Computed values

Formula, Space group, Method, T_lum (film thickness 10 nm) [%]
AsBiSr, Cmcm, r²SCAN+rVV10, 50
F2InV, R-3m, r²SCAN+U+rVV10, 60
AuCaCu, P-6m2, r²SCAN, 42
BaSrCu2Ge2, P-3m1, r²SCAN, 43
Se2SrTe, Pm, r²SCAN+rVV10, 59
Ag2O3Sr, Pmmn, r²SCAN, 58
BiNPtSr2, P4/mmm, r²SCAN+rVV10, 38
HfTe2 (hafnium ditelluride), P63mc, r²SCAN+rVV10, 45
InPd3Sn2, Cmcm, r²SCAN, 31
Ca3Bi2O, Cmcm, r²SCAN+rVV10, 67
PtScSi, P-6m2, r²SCAN, 28
BaN4Ni2, Cmmm, r²SCAN, 46
ZnAs (zinc monoarsenide), Imm2, r²SCAN, 46
Ge2Pt2Sr3, Immm, r²SCAN, 33
Ir5Mg2Si2Sn, P4/mbm, r²SCAN, 28
Se3Y, Cmcm, r²SCAN+rVV10, 56
Ba2BiNPt, P4/mmm, r²SCAN+rVV10, 43
SeTe2Y, Cmcm, r²SCAN+rVV10, 54
CaRhBN, P4/nmm, r²SCAN, 38
TaSe2, R-3m, r²SCAN+rVV10, 60
Sr2Au2Bi, P4/mbm, r²SCAN+rVV10, 41
CsInO, Cmce, r²SCAN+rVV10, 74
GaAlO2, R-3m, r²SCAN, 41
CaCu2Sb2, I4/mmm, r²SCAN, 30
Mg2Pt, I4/mcm, r²SCAN, 36
AsCaO3, Cmcm, r²SCAN, 82
Ba2NRhSb, P4/mmm, r²SCAN+rVV10, 49
CSbY2, P63/mmc, r²SCAN, 32
AsCaNi, P63/mmc, r²SCAN, 50